Simulation summary

[r²SCAN] Ru (space group P6_3/mmc), ordered alloy with Mn substituting for 1 of 16 Ru atoms, neutral Ru15Mn cell of symmetry P-6m2, in tension along [0001], other stresses relaxed: transverse strain ε_⊥ orthogonal to [2-1-10] and the load under an applied tensile strain of 1% = -0.2 %, transverse strain ε_⊥ orthogonal to [2-1-10] and the load under an applied tensile strain of 2.5% = -0.5 %, transverse strain ε_⊥ orthogonal to [2-1-10] and the load under an applied tensile strain of 5% = -0.9 %, transverse strain ε_⊥ orthogonal to [2-1-10] and the load under an applied tensile strain of 7.5% = -1.2 %, transverse strain ε_⊥ orthogonal to [2-1-10] and the load under an applied tensile strain of 8.8% = -1.4 %, transverse strain ε_⊥ orthogonal to [2-1-10] and the load under an applied tensile strain of 10% = -1.6 %
[r²SCAN] W (space group Pm-3n), A15 structure, in tension along [111], other stresses relaxed: ε_trans along [1-10] at ε_axial = +15% = -4.5 %, ε_trans along [1-10] at ε_axial = +17.5% = -5.3 %, ε_trans along [1-10] at ε_axial = +20% = -6.1 %, ε_trans along [1-10] at ε_axial = +22.5% = -6.8 %
[r²SCAN] Mo (space group Im-3m), ordered alloy with Zn on 1 of 16 Mo sites, neutral Mo15Zn cell of symmetry Pm-3m, in tension along [100], other stresses relaxed: transverse strain ε_⊥ orthogonal to [010] and the load under an applied tensile strain of 15% = -4.6 %
[r²SCAN] Cu (space group Fm-3m), ordered alloy with Mg substituting for 1 of 16 Cu atoms, neutral Cu15Mg cell of symmetry Im-3m, in tension along [110], other stresses relaxed: ε_trans along [001] at ε_axial = +8.1% = -8.2 %, ε_trans along [001] at ε_axial = +8.8% = -9.0 %, ε_trans along [001] at ε_axial = +10% = -11.0 %